* fluorinated monoclinic HfO₂(-111) surface (18.3 F/nm²), surface Hf atom (bonded to 4 F and 4 O; 2.3 Å below the adsorbate-free surface's top heavy atom) beside intact adsorbed H2O2, coverage 0.76 per nm²: PBEsol ΔSCF on r²SCAN+rVV10 geometries (remark: its lab check passed, but had no case like this; the surface is metastable, as it has a lower form; a bond of the surface opens; less sure for a transition metal in a compound) binding energy offset of the hafnium 4f7/2 photoemission peak from the substrate's own peak 1.05 eV